DFT results

* NiRhPtGe (Fmmm): DFT-r2SCAN magnetisation μ0M 0.20 T, DOS spin polarization at EF -37 %
* orthorhombic La7Pt2Te2 (lanthanum platinum telluride) (Imm2, #44): DFT-r2SCAN magnetisation μ0M 0.002 T, DOS spin polarization at EF 0.0 %
* monoclinic Ta3WSe8 (tantalum tungsten selenide) (Cm, #8): r2SCAN+rVV10 magnetisation μ0M 0.041 T, DOS spin polarization at EF 39 %
* monoclinic Co2Mn3Cr3O16 (cobalt manganese chromium oxide) (Cm, #8): r2SCAN+U magnetisation μ0M 0.63 T, DOS spin polarization at EF 100 %
* trigonal Ba3Gd2IrO9 (barium gadolinium iridium oxide) (P-3m1, #164): DFT-r2SCAN magnetisation μ0M 0.54 T
* orthorhombic Cu3NiO6 (copper nickel oxide) (Cmmm, #65): r2SCAN+U magnetisation μ0M 0.25 T, DOS spin polarization at EF 28 %
* trigonal Sr3Mn2MoO9 (strontium manganese molybdenum oxide) (P-3m1, #164): r2SCAN+U magnetisation μ0M 0.51 T, DOS spin polarization at EF 100 %
* monoclinic NaCeP4O12 (P21/c, #14): r2SCAN+U magnetisation μ0M 0.049 T
* RbNa2MnCl6 (P1): r2SCAN+U+rVV10 magnetisation μ0M 0.18 T
* rhombohedral Rb4PaNp3S8 (rubidium protactinium neptunium sulfide) (R-3m, #166): r2SCAN+rVV10 magnetisation μ0M 0.36 T, DOS spin polarization at EF 100 %
* hcp Ni (P63/mmc): DFT-r2SCAN magnetisation μ0M 0.80 T, DOS spin polarization at EF -81 % [observed: Ni (Fm-3m): saturation magnetisation 0.641 T]
* orthorhombic intermetallic TaNiRuPt (Pmmm, #47): DFT-r2SCAN magnetisation μ0M 0.14 T, DOS spin polarization at EF -40 %
* tetragonal intermetallic Sc2MgFe (P4/mmm, #123): DFT-r2SCAN magnetisation μ0M 0.14 T, DOS spin polarization at EF -17 %
* orthorhombic Y3RhSi2 (yttrium rhodium silicide) (Pnma, #62): DFT-r2SCAN magnetisation μ0M 0.041 T, DOS spin polarization at EF 40 %
* CuBeCr4S8 (F-43m): DFT-r2SCAN magnetisation μ0M 0.55 T, DOS spin polarization at EF 96 %
* triclinic intermetallic V2Ni4Pt3 (P-1, #2): DFT-r2SCAN magnetisation μ0M 0.10 T, DOS spin polarization at EF -29 %
* monoclinic SrMgAmRuO6 (Pc, #7): DFT-r2SCAN magnetisation μ0M 0.29 T
* BaLa3Mn4O12 (Pmm2): r2SCAN+U magnetisation μ0M 0.73 T, DOS spin polarization at EF 100 %
* trigonal LiCaPuCl6 (lithium calcium plutonium chloride) (P-31c, #163): r2SCAN+rVV10 magnetisation μ0M 0.25 T
* monoclinic LaMnO4 (lanthanum manganese oxide) (P21/c, #14): r2SCAN+U magnetisation μ0M 0.28 T
* rhombohedral CuRu3O12 (copper ruthenium oxide) (R3c, #161): DFT-r2SCAN magnetisation μ0M 0.040 T
* Ti2Mn (I4/mmm): DFT-r2SCAN magnetisation μ0M 0.30 T, DOS spin polarization at EF 57 %
* monoclinic ordered PuBr1.5Cl0.5 (C2/m, #12): r2SCAN+rVV10 magnetisation μ0M 0.73 T, DOS spin polarization at EF 100 %
* V4MnRu5 (P4/mmm): DFT-r2SCAN magnetisation μ0M 0.52 T, DOS spin polarization at EF 54 %